IrNdGeSi (Cmcm, orthorhombic)
functional: r2SCAN, from the optical spectrum
intraband plasma energy ħω_p: 4.97 eV

ZrCuSiAs-type ZnLaAsO
functional: DFT (r2SCAN)
lattice thermal conductivity along the most conductive direction at 300 K (r2SCAN): 7.63 W/mK

Bi2TiO5 (Cmc21)
functional: G₀W₀@r2SCAN, with spin-orbit coupling where it matters, at 300 K
hole DOS effective mass (G0W0): 1.62 m0

Bi₆TeO₁₂ (R-3, rhombohedral)
functional: DFT (r2SCAN)
optical dielectric constant calculated with r2SCAN: 5.62

Ca2ScSbO6 (P21/c), temperature: 300, mass of: Sc, mass: 114.8
functional: Boltzmann equation in r2SCAN, with Sc's mass set to 114.8
wave-like tunneling fraction of the lattice thermal conductivity at 300 K from the Boltzmann transport equation in r2SCAN with the mass of one element altered: 7.62 %
four-phonon contribution to the total scattering rate of heat-carrying phonons at 300 K with one element's mass modified (BTE, r2SCAN): 8.4 %
mean free path above which phonons carry half of the heat at 300 K (Boltzmann transport equation, r²SCAN, altered mass for one element): 41.1 nm
a-axis lattice thermal conductivity κ_lat at 300 K with mass substitution on one element (r2SCAN, phonon BTE): 6.12 W/mK
κ_L along b at 300 K (r2SCAN, phonon BTE, modified mass for one element): 6.03 W/mK
phonon thermal conductivity in the c direction at 300 K from the BTE with r2SCAN force constants and one element assigned a different mass: 6.17 W/mK

forsterite (magnesium orthosilicate) (Pnma, orthorhombic)
functional: DFT (r2SCAN)
optical dielectric constant calculated with r2SCAN: 2.72

zinc blende cadmium telluride, carriers: both
functional: PBEsol, with the gap widened to HSE06's
optical dielectric constant ε_∞ with the gap opened to match HSE06: 7.4
ε_static (E_g widened to the HSE06 value): 10.8

Mg₅SrSb₄ (P-3m1, trigonal)
functional: r2SCAN+rVV10
theoretical electronic band gap: 0.79 eV

TiHfN (I4₁md, tetragonal)
functional: DFT (r2SCAN)
atomic volume: 14.2 Å³/atom

Th2Cu2Sn (P4/mbm), (201) surface
functional: DFT (r2SCAN)
E_surf: 1.17 J/m^2

InPd₂Te(11-20) surface (P-6m2, hexagonal)
functional: DFT (r2SCAN)
E_surf: 0.73 J/m^2

yttrium scandate (YScO₃) (Ibca, orthorhombic)
functional: PBE0
electronic contribution to the dielectric constant: 3.74
frequency of the lowest-lying optic mode at the zone centre: 128 1/cm
highest zone-centre vibrational frequency including the LO shift: 688 1/cm

Sr2ScSbO6 (P21/c), temperature: 100
functional: DFT (r2SCAN)
maximum directional lattice thermal conductivity at 100 K from the Boltzmann transport equation with r2SCAN: 12.71 W/mK
average LTC at 100 K excluding isotope scattering, from r2SCAN Boltzmann transport calculations: 11.35 W/mK
4ph scattering rate Γ_4ph normalised by the total rate for heat-carrying modes at 100 K (BTE with r2SCAN force constants): 4.9 %
phonon mean free path at 50% cumulative lattice thermal conductivity at 100 K (BTE, r2SCAN): 119.5 nm
aa component of the lattice thermal conductivity tensor at 100 K (BTE with r2SCAN force constants): 10.84 W/mK
b-axis κ_l at T = 100 K obtained by solving the BTE with the r²SCAN functional: 12.71 W/mK

Mg2HgCdS4 (I-42m)
functional: r2SCAN+rVV10
net spin moment: 0.00 μB per atom

Be₅Te₃Se₂ (C2, monoclinic)
functional: DFT (r2SCAN)
Debye-averaged speed of sound: 3.47 km s⁻¹
maximum sound velocity over all directions: 5.50 km s⁻¹
minimum acoustic velocity v_min over all propagation directions: 2.70 km s⁻¹
characteristic acoustic impedance of the polycrystalline material: 24.9 MRayl
Cahill's glass limit of the phonon thermal conductivity at 300 K: 0.78 W/mK

Zr₂Sc₆O(20-1) surface (C2/m, monoclinic)
functional: DFT (r2SCAN)
work function φ: 3.66 eV